Calculated properties

compound	system	functional	remark	d(H_ads–Hf_surf), shortest [Å]	precursor Hf height above the top non-hydrogen atom of the undisturbed layer [Å]	net Bader charge of the adsorbed molecule [e]
a-HfO2 (6.7 OH/nm²)	tetrakis(dimethylamido)hafnium adsorbed on a full inhibitor layer of (diethylamino)trimethylsilane (bound by SiMe3(NEt2) + H* → SiC3H9* + C4H11N; 2.5 per nm²), 1.19 nm² cell	r2SCAN+rVV10	one patch of a glass that a learned potential made	3.23	1.0	0.00